DFT results

## Ca2PdRh (Fm-3m, No. 225), neutral interstitial H atom, supercell size: 32 atoms, reference: pure elements
PET-OMat-S (machine-learned potential) results
formation enthalpy: -0.67 eV

## Ga2IrZr (Cmcm, No. 63), neutral Ga-on-Ir antisite, supercell size: 32 atoms, reference: pure elements
DFT (LDA) results
remark: doubtful: it includes the strain energy of another functional's geometry
formation enthalpy: 0.70 eV

## α-P2W, neutral P vacancy defect (6-fold site), W-rich case, periodic cell with 36 atoms
BEEF-vdW results
remark: doubtful: it includes the strain energy of another functional's geometry
formation enthalpy: 1.56 eV

## Si2Sn (P2/m, No. 10), neutral Si vacancy defect (site 1 of 4), Sn-rich case, periodic cell with 24 atoms
DFT-HSE06 results
remark: doubtful: it includes the strain energy of another functional's geometry
formation enthalpy: 2.10 eV

## Hf2Zr2Al3 (Cmmm), neutral Al-on-Hf antisite, 28-atom cell, from the pure elements
DFT (LDA) results
remark: doubtful: it includes the strain energy of another functional's geometry
formation enthalpy: 0.69 eV

## Mo10PSi5 (C2, No. 5), neutral Si vacancy defect (next to 10 Mo), supercell size: 32 atoms, reference: pure elements
PET-OMat-S (machine-learned potential) results
formation enthalpy: 3.12 eV

## AlPtSc (Pnma, No. 62), neutral Al self-interstitial, supercell size: 24 atoms, reference: pure elements
AM05 results
remark: doubtful: it includes the strain energy of another functional's geometry
formation enthalpy: 1.66 eV

## AuGa3Mg3Pd2 (P-62m, No. 189), neutral Au-on-Ga antisite, supercell size: 27 atoms, reference: pure elements
DFT-PBEsol results
remark: doubtful
formation enthalpy: 0.12 eV

## Mg3Zr (P4/mmm, No. 123), neutral interstitial Kr atom, Zr-rich case, periodic cell with 48 atoms
DFT (LDA) results
remark: doubtful: it includes the strain energy of another functional's geometry
formation enthalpy: 5.06 eV

## Br2ClSc2 (C2/m, No. 12), neutral interstitial Li atom, supercell size: 30 atoms, reference: pure elements
PET-OMat-S+D3(BJ) (machine-learned potential) results
formation enthalpy: -0.84 eV

## Al2Ga5P7 (R3m, No. 160), neutral Ga vacancy defect (site 5 of 5), supercell size: 42 atoms, reference: pure elements
DFT (LDA) results
remark: doubtful: it includes the strain energy of another functional's geometry
formation enthalpy: 4.46 eV

## BaHf4S8 (R-3m, No. 166), neutral Hf self-interstitial, supercell size: 26 atoms, reference: pure elements
DFT-HSE06 results
remark: doubtful: it includes the strain energy of another functional's geometry
formation enthalpy: 1.91 eV

## Cd5Hg2S6Se (Imm2, No. 44), neutral Cd vacancy defect (site 3 of 5), supercell size: 28 atoms, reference: pure elements
r2SCAN+D3(BJ)-ATM results
remark: doubtful: it includes the strain energy of another functional's geometry
formation enthalpy: 4.62 eV

## As2GaIn3N2 (Cm, No. 8), neutral In vacancy defect (next to 1 N), supercell size: 48 atoms, reference: pure elements
DFT-r2SCAN results
formation enthalpy: 2.69 eV

## Ta5NbMo6 (Immm), neutral B interstitial, 24-atom cell, from the pure elements
DFT-HSE06 results
remark: doubtful: it includes the strain energy of another functional's geometry
formation enthalpy: 0.84 eV

## HfPd6Ta (P63/mmc, No. 194), neutral Ta vacancy defect, supercell size: 48 atoms, reference: pure elements
DFT-r2SCAN results
formation enthalpy: 1.18 eV